Computed values

| formula | space group | case | theory | remark | result |
|---|---|---|---|---|---|
| Al2NP | R3m | P = 8 GPa | r²SCAN | - | V/N 14.1 A^3/atom |
| B2Sc3N4P | I-4m2 | on the lattice of B2Al3N4P | PBEsol | - | N(E) within ~0.2 eV of EF 0.053 states/eV per atom |
| Sc4FeIr | P4/mmm | - | PET-OMat-S (machine-learned potential) | - | V/N 19.6 A^3/atom |
| Mg3STe2 | P3m1 | - | PBEsol | - | enthalpy of formation -0.97 eV/atom |
| SrCa4Mg | P4/mmm | - | r²SCAN | - | K0 18 GPa |
| Sc4Co2PdZn | R-3m | spins alternating (10-10) planes | r²SCAN | - | net magnetic moment μ 0.00 Bohr magnetons per atom |
| BaLaCuS2Te | Cmcm | - | HSE06 | - | computed band gap 1.57 eV |
| Ga4AlN2As3 | R3m | P = 10 GPa | revTPSS | - | V/N 16.2 A^3/atom |
| TmCd3 | Pm-3m | - | PBEsol+U | - | N(E) within ~0.2 eV of EF 2.329 states/eV per atom; mean magnitude of the group velocity on the Fermi surface 1.992 10⁵ m/s; spin polarisation in the vicinity of the Fermi level -76.25 %; largest atomic spin magnetic moment 1.191 μ_B |
| LuIrAl | P-62m | (0001) biaxial strain, ε = -3.6% | PBEsol | without LO-TO splitting | highest-frequency Γ mode without LO–TO splitting 361 cm⁻¹ |
| Y2Mn2Ga2Si | C2/m | - | r²SCAN | - | average distance from the Si site to its 2 nearest neighbors 2.204 angstrom |
| orthorhombic ZnGeN2 | - | uniaxial [001] strain of +2%, laterally clamped | r²SCAN | - | hole conductivity effective mass (directional harmonic mean) 0.515 m0; strain energy 5.132 meV atom⁻¹; tension-positive uniaxial stress 7.266 GPa |
| LiO2Br | P42/ncm | (001) biaxial strain, ε = -1.2% | rev-vdW-DF2 | - | strain energy 0.660 meV atom⁻¹; mean biaxial stress (tension positive) -0.551 GPa |
| Nb2TaSiGe5 | C2 | (001) biaxial strain, ε = -1.2% | LDA | - | computed band gap 0.00 eV |
| CsKMgPb | Ama2 | - | r²SCAN | - | K0 12 GPa |
| RuPtP | F-43m | (110) biaxial strain, ε = +1% | PET-OMAD-S (machine-learned potential) | - | strain energy 2.722 meV atom⁻¹; mean biaxial stress (tension positive) 2.983 GPa |
| Cu2CdSiSe4 | Pmn21 | - | HSE06 | - | computed band gap 1.60 eV |
| CoPb2 | C2/m | - | r²SCAN | - | N(E) within ~0.2 eV of EF 0.526 states/eV per atom; spin polarisation in the vicinity of the Fermi level -28.31 %; largest atomic spin magnetic moment 1.621 μ_B |
| Mg4ZnCdO6 | C2 | uniaxial [010] strain of +2%, laterally clamped | HSE06 | - | computed band gap 3.56 eV |
| Co2CuAl4 | C2/m | - | HSEsol | - | net magnetic moment μ 0.41 Bohr magnetons per atom |
| C2Cl4N3P | Cmcm | uniaxial [001] strain of -3%, laterally clamped | HSE06+D3 | - | computed minimum vertical band gap 4.961 eV; hole conductivity effective mass (directional harmonic mean) 1.897 m0; strain energy 1.652 meV atom⁻¹; tension-positive uniaxial stress -0.770 GPa |
| IrCo5Ag2 | Amm2 | uniaxial strain ∥ [001]: -1% | r²SCAN | - | net magnetic moment μ 1.35 Bohr magnetons per atom |
| CdBiAsO5 | P-1 | - | HSE06 | - | computed minimum vertical band gap 4.706 eV |
| SrZrN2 | I-42d | - | RPA@r²SCAN | - | enthalpy of formation -1.34 eV/atom |
| TaFe4Cd | F-43m | - | r²SCAN | - | C44 105.2 GPa; largest atomic spin magnetic moment 2.434 μ_B; Poisson's ratio νH in the Hill approximation 0.229; speed of sound (longitudinal, polycrystalline) 4.897 km/s; transverse wave speed cT in a polycrystalline solid 2.905 km/s; θD from elastic constants 400.9 K |
| Ru2NiCuAl2 | P4mm | - | PBEsol | - | V/N 12.5 A^3/atom |
| TaCoCu4 | F-43m | - | EAM (force field) | without LO-TO splitting | highest-frequency Γ mode without LO–TO splitting 418 cm⁻¹ |
| YScAu2Cd2 | P4/mmm | (110) biaxial strain, ε = +1.5% | LDA | - | N(E) within ~0.2 eV of EF 0.508 states/eV per atom |
| Mg4SnO5 | I4 | - | SOGGA | - | computed band gap 2.32 eV |
| V2MoSn | Ama2 | (010) biaxial strain, ε = -1.5% | r²SCAN | doubtful: the average over energy may be far from the value at the Fermi level itself, and can even change the other way | N(E) within ~0.2 eV of EF 0.519 states/eV per atom |
| BaCu2O3 | Cmmm | (001) biaxial strain, ε = +1% | GAM | - | N(E) within ~0.2 eV of EF 0.328 states/eV per atom |
| Na2InGaSe4 | Amm2 | - | HSE06 | - | V/N 28.7 A^3/atom |